DFT results

DFT (PBEsol) predicts that Zr12AlSi5C6 in P-62m has a density of states within about 0.4 eV of the Fermi level of 0.341 states/eV per atom.
r2SCAN meta-GGA predicts that Mn2Co3Si in Cmmm (biaxially strained by +3% in the (001) plane) has a density of states within about 0.4 eV of the Fermi level of 0.669 states/eV per atom, a spin polarisation near the Fermi level of 3.38 % and a largest spin moment on one atom of 3.455 μB.
r2SCAN-L gives ordered Al0.5In0.5Bi2Se4 in P2/m (+2% strain along [100], no Poisson relaxation) a density of states within about 0.4 eV of the Fermi level of 0.380 states/eV per atom.
r2SCAN+SOC gives MgCd2Sc6In3 in C2/m a density of states within about 0.4 eV of the Fermi level of 0.725 states/eV per atom.
DFT (PBEsol) gives Hf4CoNi3Ge4 in I-42m (ε_biax = +2% in the (001) plane, all other strains zero) a density of states within about 0.4 eV of the Fermi level of 0.664 states/eV per atom, an energy relative to the unstrained cell of 12.68 meV/atom and a mean in-plane stress, positive in tension of 6.531 GPa.
HSEsol gives Sb3S4 in P63/m a density of states within about 0.4 eV of the Fermi level of 0.330 states/eV per atom.
mBEEF gives RuPtAl2 in Fmm2 a density of states within about 0.4 eV of the Fermi level of 0.225 states/eV per atom.
HSE06 hybrid DFT gives TiCu3Al8 in C222 a density of states within about 0.4 eV of the Fermi level of 0.291 states/eV per atom.
DFT (PBEsol) gives TaWS5 in C2/c (at 4.5 GPa) a density of states within about 0.4 eV of the Fermi level of 0.509 states/eV per atom.
HSE06 hybrid DFT predicts that ordered CaNiSi0.75Ge0.25 in R3 (ε_biax = +4.5% in the (0001) plane, all other strains zero) has a density of states within about 0.4 eV of the Fermi level of 0.274 states/eV per atom, an energy relative to the unstrained cell of 39.46 meV/atom and a mean in-plane stress, positive in tension of 6.560 GPa.
In experiments on RbCoF3 (phase not stated), the ordered moment is 3 μB (for Co, 4.2 K). DFT-LDA predicts that RbCoF3 in P4/mmm has a density of states within about 0.4 eV of the Fermi level of 0.719 states/eV per atom and a largest spin moment on one atom of 2.560 μB.
PBEsol+SOC predicts that ordered Hf0.25Zr0.75CoNiIn in P-43m has a density of states within about 0.4 eV of the Fermi level of 0.825 states/eV per atom, a largest spin moment on one atom of 0.665 μB and a largest orbital moment on one atom, in size of 0.046 μB.
rVV10 gives C24H12Cl4N4O2S8 in P-1 (0.5 GPa) a density of states within about 0.4 eV of the Fermi level of 0.079 states/eV per atom.
DFT (PBEsol) gives Ca3Cu2O4Cl2 in I4/mmm a density of states within about 0.4 eV of the Fermi level of 0.147 states/eV per atom.
DFT-LDA predicts that Ca2Cu6P5 in I4/mmm (biaxially strained by -1.6% in the (001) plane) has a density of states within about 0.4 eV of the Fermi level of 0.215 states/eV per atom.
r2SCAN meta-GGA gives Zr5Se8 in R-3m a density of states within about 0.4 eV of the Fermi level of 0.411 states/eV per atom.
HSE06 hybrid DFT predicts that Co3Pt4Cu5 in P3m1 (-1.5% [11-20] uniaxial strain) has a density of states within about 0.4 eV of the Fermi level of 0.341 states/eV per atom, a spin polarisation near the Fermi level of -8.99 % and a largest spin moment on one atom of 2.316 μB.
r2SCAN meta-GGA gives CoNiV4Se8 in P-1 (15 GPa) a density of states within about 0.4 eV of the Fermi level of 0.590 states/eV per atom.
AM05 predicts that Si5S6 in C2/m (-0.8% [100] uniaxial strain) has a density of states within about 0.4 eV of the Fermi level of 0.297 states/eV per atom.
DFT-LDA predicts that Pd2B in I4/mcm (on the lattice of Co2B) has a density of states within about 0.4 eV of the Fermi level of 0.319 states/eV per atom.
DFT-LDA gives Ti3VC2P2 in P-3m1 a density of states within about 0.4 eV of the Fermi level of 0.460 states/eV per atom.
DFT (PBEsol) gives TaCo6Ti5 in Cmmm (5 GPa) a density of states within about 0.4 eV of the Fermi level of 1.232 states/eV per atom, a spin polarisation near the Fermi level of 3.85 % and a largest spin moment on one atom of 0.577 μB.
r2SCAN+SOC gives ErPSe4 in I41/amd a density of states within about 0.4 eV of the Fermi level of 0.475 states/eV per atom, a largest spin moment on one atom of 2.676 μB and a largest orbital moment on one atom, in size of 2.546 μB.
BEEF-vdW gives TaNbRu3 in Cmmm a density of states within about 0.4 eV of the Fermi level of 0.725 states/eV per atom.
DFT (PBEsol) gives Ni9ZnSi2 in P4/mmm a density of states within about 0.4 eV of the Fermi level of 1.027 states/eV per atom.
r2SCAN meta-GGA gives MnOs6Al5 in Cmmm a density of states within about 0.4 eV of the Fermi level of 0.544 states/eV per atom, a spin polarisation near the Fermi level of 2.54 % and a largest spin moment on one atom of 2.693 μB.
DFT-LDA predicts that NbSi7C8 in P3m1 has a density of states within about 0.4 eV of the Fermi level of 0.126 states/eV per atom.
r2SCAN meta-GGA gives MgTa5O12 in C2 a density of states within about 0.4 eV of the Fermi level of 0.160 states/eV per atom.
r2SCAN meta-GGA gives NbP6O12 in R-3 a density of states within about 0.4 eV of the Fermi level of 0.290 states/eV per atom.
HSE06 hybrid DFT predicts that W2MoSiC4 in P3m1 (ε_biax = -3% in the (0001) plane, all other strains zero) has a density of states within about 0.4 eV of the Fermi level of 0.357 states/eV per atom.
OFR2 gives MgMnRu4Ga2 in Immm a density of states within about 0.4 eV of the Fermi level of 0.805 states/eV per atom, a spin polarisation near the Fermi level of 10.96 % and a largest spin moment on one atom of 2.577 μB.
HSEsol gives Hf6Zn4InPb in I4/mmm (+2% biaxial strain in the (001) plane) a density of states within about 0.4 eV of the Fermi level of 0.554 states/eV per atom.